First-principles data

Calculations on an O atom (bonded to 2 Ga and 1 Zn; 2.90 Å from the defect) at an O vacancy (charge +2; the missing O was bonded to 3 Ga; nearest metals Ga at 1.9 Å, Ga at 2.6 Å, Ga at 2.8 Å, Ga at 3.0 Å and Ga at 3.0 Å) in a-Ga-Zn-O (cation ratio Ga:Zn = 5:1) with HSE06 on r2SCAN geometries (remark: such values missed their lab check; a learned potential made the glass; includes a lasting rearrangement of the glass; the sign means little, as η is near 1) yield a quadrupole coupling C_Q of ¹⁷O of 5.40 MHz.

With HSE06 on r2SCAN geometries, we obtain for an O atom (of a hydroxyl; neighbours Ga at 1.87 Å (which has 4 O), In at 2.24 Å (6 O), Zn at 2.49 Å (4 O); H at 0.973 Å; 0.97 Å from the defect) at interstitial H (charge +1; as a hydroxyl; nearest metals Ga at 2.3 Å, Ga at 2.6 Å, In at 2.7 Å, Zn at 3.0 Å and Ga at 3.2 Å) in a-InGaZnO (In:Ga:Zn = 1:4:1) (remark: such values missed their lab check; a learned potential made the glass; the sign means little, as η is near 1) a quadrupole coupling C_Q of ¹⁷O of -5.19 MHz and a field-gradient asymmetry η of 0.95.

Calculations on an O atom (bonded to 2 Ga and 1 Zn; 3.38 Å from the defect) at interstitial H (charge -1; as a hydroxyl; nearest metals Zn at 2.2 Å, Zn at 2.4 Å, Ga at 2.5 Å, Ga at 3.0 Å and Ga at 3.0 Å) in a-Ga-Zn-O (cation ratio Ga:Zn = 1:1) with r2SCAN meta-GGA (remark: such values missed their lab check; a learned potential made the glass; metals trap two of the electrons; includes a lasting rearrangement of the glass) yield a quadrupole coupling C_Q of ¹⁷O of 4.36 MHz and a field-gradient asymmetry η of 0.07.

Calculations on an O atom (bonded to 3 In and 1 Zn; 3.32 Å from the defect) at interstitial H (charge +1; as a hydroxyl; nearest metals In at 2.6 Å, In at 2.6 Å, In at 2.6 Å, In at 2.7 Å and Zn at 2.8 Å) in a-In-Zn-O (cation ratio In:Zn = 2:1) with HSE06 on r2SCAN geometries (remark: such values missed their lab check; a learned potential made the glass; includes a lasting rearrangement of the glass) yield a quadrupole coupling C_Q of ¹⁷O of -2.35 MHz.

With HSE06 on r2SCAN geometries, we obtain for an O atom (bonded to 2 In and 1 Ga; 3.85 Å from the defect) at two interstitial H from a split H2 (charge 0; as one H on metal and a hydroxyl; the metals nearest to either H are In at 1.8 Å, Ga at 2.3 Å, In at 2.7 Å, In at 2.7 Å and In at 2.8 Å) in a-In-Ga-O (cation ratio In:Ga = 1:1) (remark: such values missed their lab check; a learned potential made the glass; the sign means little, as η is near 1) a quadrupole coupling C_Q of ¹⁷O of 5.83 MHz.

With r2SCAN with semicore states, we obtain for an O atom (bonded to 1 In and 2 Ga at 1.82 to 2.17 Å) in a-InGaZnO (In:Ga:Zn = 2:3:1) (pristine, quenched model 8) (remark: such values missed their lab check; a learned potential made the glass) a quadrupole coupling C_Q of ¹⁷O of 4.75 MHz.

Calculations on an O atom (bonded to 3 In at 2.10 to 2.13 Å) in a-In-Ga-O (cation ratio In:Ga = 1:2) (pristine, quenched model 6) with LAK on r2SCAN geometries (remark: such values missed their lab check; a learned potential made the glass) yield a quadrupole coupling C_Q of ¹⁷O of 4.14 MHz.

With r2SCAN meta-GGA, we obtain for an O atom (bonded to 2 In and 2 Ga; 3.97 Å from the defect) at an O vacancy holding one H (charge -1; as H on metal; the missing O was bonded to 2 In and 2 Zn; nearest metals In at 1.7 Å, Zn at 1.9 Å, In at 2.1 Å, Zn at 2.4 Å and Ga at 3.4 Å) in amorphous InGaZnO4 cooled from the melt at 3 K/ps (remark: such values missed their lab check; a learned potential made the glass; it may ionize in a larger cell; metals trap two of the electrons, and in HSE06 such forms are almost never as stable as charge +1) a quadrupole coupling C_Q of ¹⁷O of -2.54 MHz and a field-gradient asymmetry η of 0.69.

With r2SCAN with semicore states, we obtain for an O atom (bonded to 2 Ga and 1 Zn at 1.84 to 2.08 Å) in a-Ga-Zn-O (cation ratio Ga:Zn = 1:5) (pristine, quenched model 4) (remark: such values missed their lab check; a learned potential made the glass) a quadrupole coupling C_Q of ¹⁷O of -3.54 MHz.

With r2SCAN meta-GGA, we obtain for an O atom (bonded to 2 In and 2 Zn; 3.00 Å from the defect) at an O vacancy holding one H (charge -1; as H on metal; the missing O was bonded to 1 In, 1 Ga and 1 Zn; nearest metals Zn at 1.7 Å, Ga at 1.7 Å, In at 2.3 Å, In at 2.8 Å and Zn at 3.2 Å) in a-InGaZnO (In:Ga:Zn = 2:1:3) (remark: such values missed their lab check; a learned potential made the glass; it may ionize in a larger cell; metals trap two of the electrons, and in HSE06 such forms are almost never as stable as charge +1) a quadrupole coupling C_Q of ¹⁷O of -3.10 MHz and a field-gradient asymmetry η of 0.83.

With HSE06 on r2SCAN geometries, we obtain for an O atom (bonded to 2 In and 1 Ga; 3.47 Å from the defect) at interstitial H (charge +1; as a hydroxyl; nearest metals Ga at 2.5 Å, Ga at 2.5 Å, Zn at 2.9 Å, In at 3.0 Å and In at 3.9 Å) in a-InGaZnO (In:Ga:Zn = 1:2:1) (remark: such values missed their lab check; a learned potential made the glass) a quadrupole coupling C_Q of ¹⁷O of 5.97 MHz.

With LAK on r2SCAN geometries, we obtain for an O atom (bonded to 3 In and 1 Zn at 2.02 to 2.41 Å) in amorphous In-Ga-Zn oxide (In:Ga:Zn = 3:1:1) (defect-free, quenched sample 7) (remark: such values missed their lab check; a learned potential made the glass) a quadrupole coupling C_Q of ¹⁷O of 2.03 MHz.

With r2SCAN with semicore states, we obtain for an O atom (bonded to 3 In and 1 Zn at 2.11 to 2.18 Å) in a-InGaZnO (In:Ga:Zn = 4:1:1) (pristine, quenched model 7) (remark: such values missed their lab check; a learned potential made the glass) a quadrupole coupling C_Q of ¹⁷O of -1.60 MHz.

Calculations on an O atom (bonded to 3 Ga; 3.86 Å from the defect) at interstitial H (charge +1; as a hydroxyl; nearest metals Ga at 2.3 Å, Ga at 2.6 Å, Ga at 2.7 Å, Ga at 2.7 Å and Ga at 2.9 Å) in Ga2O3 in the amorphous state with HSE06 on r2SCAN geometries (remark: such values missed their lab check; a learned potential made the glass) yield a quadrupole coupling C_Q of ¹⁷O of 5.12 MHz.

Calculations on an O atom (bonded to 2 Ga and 2 Zn; 3.01 Å from the defect) at an O vacancy holding two H (charge +2; as one H on metal and a hydroxyl; the missing O was bonded to 4 Zn; nearest metals Zn at 1.8 Å, Zn at 1.9 Å, Zn at 2.1 Å, Zn at 2.4 Å and Zn at 3.4 Å) in a-Ga-Zn-O (cation ratio Ga:Zn = 1:2) with LAK on r2SCAN geometries (remark: such values missed their lab check; a learned potential made the glass) yield a quadrupole coupling C_Q of ¹⁷O of -3.56 MHz.

With LAK on r2SCAN geometries, we obtain for an O atom (bonded to 2 In and 1 Ga; 3.74 Å from the defect) at an O vacancy with one H 2.3 Å away (charge -1; as H on metal; the missing O was bonded to 1 In and 2 Ga; the metals nearest to the vacant site are Ga at 1.7 Å, In at 1.7 Å, Ga at 2.2 Å, Zn at 3.2 Å and In at 3.2 Å) in a-InGaZnO (In:Ga:Zn = 2:1:1) (remark: such values missed their lab check; a learned potential made the glass; it may ionize in a larger cell; metals trap two of the electrons, and in HSE06 such forms are almost never as stable as charge +1) a quadrupole coupling C_Q of ¹⁷O of 4.79 MHz.

Calculations on an O atom (bonded to 2 In and 2 Zn; 2.59 Å from the defect) at interstitial H (charge +1; as a hydroxyl; nearest metals Zn at 2.3 Å, In at 2.7 Å, Zn at 2.8 Å, In at 2.9 Å and Zn at 3.0 Å) in amorphous In-Zn oxide (In:Zn = 1:2) with HSE06 on r2SCAN geometries (remark: such values missed their lab check; a learned potential made the glass; includes a lasting rearrangement of the glass) yield a quadrupole coupling C_Q of ¹⁷O of -1.55 MHz.

With HSE06 on r2SCAN geometries, we obtain for an O atom (bonded to 1 In and 2 Ga; 2.65 Å from the defect) at an O vacancy holding one H (charge -1; as H on metal; the missing O was bonded to 2 In and 2 Ga; nearest metals Ga at 1.7 Å, Ga at 1.9 Å, In at 2.9 Å, In at 3.4 Å and In at 3.4 Å) in amorphous In-Ga-Zn oxide (In:Ga:Zn = 3:2:1) (remark: such values missed their lab check; a learned potential made the glass; it may ionize in a larger cell; metals trap two of the electrons, and in HSE06 such forms are almost never as stable as charge +1; includes a lasting rearrangement of the glass) a quadrupole coupling C_Q of ¹⁷O of 4.93 MHz.

With r2SCAN with semicore states, we obtain for an O atom (bonded to 2 Ga and 1 Zn at 1.83 to 1.94 Å) (the lower in coupling of 2 such) in a-Ga-Zn-O (cation ratio Ga:Zn = 2:1) (pristine, quenched model 4) (remark: such values missed their lab check; a learned potential made the glass) a quadrupole coupling C_Q of ¹⁷O of 4.92 MHz.

Calculations on an O atom (bonded to 1 In, 1 Ga and 2 Zn; 2.86 Å from the defect) at interstitial H (charge -1; as a hydroxyl; nearest metals Ga at 2.3 Å, Zn at 2.6 Å, In at 2.7 Å, Ga at 2.8 Å and In at 2.8 Å) in a-InGaZnO (In:Ga:Zn = 3:1:2) with LAK on r2SCAN geometries (remark: such values missed their lab check; a learned potential made the glass; it may ionize in a larger cell; metals trap two of the electrons, and in HSE06 such forms are almost never as stable as charge +1) yield a quadrupole coupling C_Q of ¹⁷O of 1.84 MHz.

Calculations on an O atom (bonded to 4 In at 2.11 to 2.52 Å) in a-In-Ga-O (cation ratio In:Ga = 2:1) (pristine, quenched model 3) with LAK on r2SCAN geometries (remark: such values missed their lab check; a learned potential made the glass) yield a quadrupole coupling C_Q of ¹⁷O of -3.37 MHz.

With LAK on r2SCAN geometries, we obtain for an O atom (bonded to 4 In; 2.84 Å from the defect) at an O vacancy holding one H (charge +1; as H on metal; the missing O was bonded to 2 In and 2 Zn; nearest metals Zn at 1.9 Å, In at 2.1 Å, Zn at 2.6 Å, In at 3.0 Å and In at 3.6 Å) in amorphous In-Zn oxide (In:Zn = 1:1) (remark: such values missed their lab check; a learned potential made the glass) a quadrupole coupling C_Q of ¹⁷O of 1.21 MHz.

Calculations on an O atom (bonded to 3 In; 1.79 Å from the defect) at interstitial H (charge -1; as a hydroxyl; nearest metals In at 2.5 Å, In at 2.6 Å, In at 2.8 Å, In at 3.0 Å and In at 3.3 Å) in amorphous In-Ga oxide (In:Ga = 3:1) with LAK on r2SCAN geometries (remark: such values missed their lab check; a learned potential made the glass; it may ionize in a larger cell; metals trap two of the electrons, and in HSE06 such forms are almost never as stable as charge +1; the sign means little, as η is near 1) yield a quadrupole coupling C_Q of ¹⁷O of -3.10 MHz.

Calculations on an O atom (bonded to 2 Ga and 1 Zn; 2.75 Å from the defect) at an O vacancy holding one H (charge +1; as H on metal; the missing O was bonded to 1 In, 1 Ga and 1 Zn; nearest metals Ga at 1.7 Å, In at 2.3 Å, Zn at 2.4 Å, In at 3.3 Å and Zn at 3.3 Å) in a-InGaZnO (In:Ga:Zn = 2:1:2) with r2SCAN meta-GGA (remark: such values missed their lab check; a learned potential made the glass) yield a quadrupole coupling C_Q of ¹⁷O of 4.67 MHz and a field-gradient asymmetry η of 0.43.

Calculations on an O atom (bonded to 1 In, 1 Ga and 2 Zn; to 1 Ga and 2 Zn without the defect; 2.92 Å from the defect) at an O vacancy holding two H (charge +2; as one H on metal and a hydroxyl; the missing O was bonded to 2 In and 2 Zn; nearest metals In at 1.9 Å, Zn at 2.1 Å, Zn at 2.2 Å, In at 2.6 Å and Zn at 3.7 Å) in a-InGaZnO (In:Ga:Zn = 5:1:3) with HSE06 on r2SCAN geometries (remark: such values missed their lab check; a learned potential made the glass) yield a quadrupole coupling C_Q of ¹⁷O of 3.88 MHz.

Calculations on an O atom (bonded to 1 In and 3 Ga; to 3 Ga without the defect; 2.76 Å from the defect) at interstitial H (charge -1; as a hydroxyl; nearest metals In at 2.5 Å, Ga at 2.6 Å, Ga at 2.6 Å, In at 3.0 Å and Ga at 3.2 Å) in a-In-Ga-O (cation ratio In:Ga = 1:5) with LAK on r2SCAN geometries (remark: such values missed their lab check; a learned potential made the glass; metals trap two of the electrons, and in HSE06 such forms are almost never as stable as charge +1) yield a quadrupole coupling C_Q of ¹⁷O of -3.16 MHz.